Mn$_2$ZnAl(110) surface (P4/mmm), film thickness 7.7 Å; DFT-PBE; surface energy 1.73 J/m²
wurtzite cadmium monoxide(11$\bar{2}$0) surface (P6$_3$mc), film thickness 5.5 Å; DFT-PBEsol; surface energy 0.87 J/m²; vs measured: CdO (Fm-3m): mean surface energy = 0.5 J/m² (rough surface enthalpy from heat of dissolution of powder, heat of solution calorimetry)
GeSiO$_4$(010) surface (Cmmm), film thickness 9.2 Å; DFT-PBE (remark: doubtful: it includes the strain energy of another functional's geometry); surface energy 1.02 J/m²
NiFe(11$\bar{2}$0) surface (R$\bar{3}$m), film thickness 3.8 Å; DFT-PBE; surface energy 2.16 J/m²
PdNiGeSi(100) surface (Pmn2$_1$), film thickness 6.9 Å; MACE-MPA-0 (machine-learned potential); surface energy 1.31 J/m²
perovskite lanthanum scandium oxide(001) surface, film thickness 5.7 Å; MACE-MPA-0 (machine-learned potential); surface energy 1.10 J/m²
niobium(III) nitride(110) surface (I4$_1$md), film thickness 7.1 Å; MACE-MPA-0+D3(BJ) (machine-learned potential); surface energy 3.32 J/m²
low cristobalite (silicon(IV) oxide), (001) surface plane, film thickness 8.9 Å; SevenNet-0 (machine-learned potential); surface energy 1.90 J/m²; vs measured: SiO2 (phase not stated): mean surface energy = 0.287 J/m² (surface free energy in vacuo)
YSc$_4$N$_5$(100) surface (C2/m), film thickness 9.4 Å; revPBE (remark: doubtful: it includes the strain energy of another functional's geometry); surface energy 2.77 J/m²
InGaSbBi (R3m), (11-20) surface, 6.8 Å film; PET-MAD-S 1.6 (machine-learned potential); surface energy 0.41 J/m²
NbAsP(100) surface (C2/m), film thickness 11.9 Å; DFT-PBEsol; surface energy 2.36 J/m²
In$_2$GaSb$_3$(010) surface (Imm2), film thickness 20.3 Å; DFT-PBEsol; surface energy 0.47 J/m²